Crystal & Symmetry & Theory & Computed DD-RSH-CAM minimum direct gap minus fundamental gap [eV] \\
\hline
pyrite-type magnesium ditelluride & - & DD-RSH-CAM with spin-orbit coupling & 0.00 \\
Ca2BCN & Cm & DD-RSH-CAM & 0.64 \\
K3Au(N3)2 & P-3m1 & DD-RSH-CAM with spin-orbit coupling & 0.27 \\
NaBaAs & P63/mmc & DD-RSH-CAM with spin-orbit coupling & 0.24 \\
AlSiSe3 & R-3 & DD-RSH-CAM with spin-orbit coupling & 0.38 \\
K2BaSrAs2 & Pmn21 & DD-RSH-CAM with spin-orbit coupling & 0.00 \\
Si2O3(SO4) & P41212 & DD-RSH-CAM & 0.00 \\
TlBi2O4Br & P4/mmm & DD-RSH-CAM with spin-orbit coupling & 0.80 \\
CaZn2N2 & P-3m1 & DD-RSH-CAM with spin-orbit coupling & 0.00 \\
β-GaS & P63/mmc & DD-RSH-CAM with spin-orbit coupling & 0.57 \\
K3AsS4 (potassium thioarsenate) & I-43m & DD-RSH-CAM with spin-orbit coupling & 0.00 \\
CsSi (cesium monosilicide) & C2/c & DD-RSH-CAM with spin-orbit coupling & 0.01 \\
Zn4Te3S & P-43m & DD-RSH-CAM with spin-orbit coupling & 0.02 \\
LiGaS2 (lithium thiogallate) & I-42d & DD-RSH-CAM with spin-orbit coupling & 0.00 \\
KAg3S2 & Fd-3m & DD-RSH-CAM with spin-orbit coupling & 0.00 \\
Ba2TiSnO6 & Fm-3m & DD-RSH-CAM with spin-orbit coupling & 0.06 \\
Mg2SnS4 & I-4 & DD-RSH-CAM with spin-orbit coupling & 0.00 \\
KBiCl2F6 & P63/mmc & DD-RSH-CAM with spin-orbit coupling & 0.00 \\
La3SbTe3 & R3c & DD-RSH-CAM with spin-orbit coupling & 0.00 \\
LiAlH4 (lithium aluminum hydride) & I-4 & DD-RSH-CAM & 0.61 \\
K2SiF6 (potassium hexafluorosilicate) & P-3m1 & DD-RSH-CAM & 0.01 \\
Rb2CaMgI6 & Fm-3m & DD-RSH-CAM with spin-orbit coupling & 0.00 \\
LiBaCl3 & R-3c & DD-RSH-CAM with spin-orbit coupling & 0.00 \\
Ca2CN & C2/m & DD-RSH-CAM & 0.00 \\